{"compound": "orthorhombic Cr₄BC", "space_group": "Fdd2", "method": "revTPSS", "electronic density of states near the Fermi level (within about 0.4 eV) [states/eV per atom]": 0.773}
{"compound": "orthorhombic InGa₆As₅Sb₂", "space_group": "Imm2", "system": "neutral arsenic monovacancy (VAs) (site 5 of 5), relative to the pure elements, supercell of 28 atoms", "method": "PET-MAD-S 1.6 (machine-learned potential)", "formation enthalpy [eV]": 3.3}
{"compound": "(11-20)-oriented hexagonal MgV₄GaC₂ surface", "space_group": "P-6m2", "system": "5.8 Å thick film", "method": "HSEsol", "theoretical E_gap [eV]": 0.0}
{"compound": "hexagonal CoNi₅", "space_group": "P-6m2", "method": "GGA-PBEsol", "B_0 [GPa]": 233}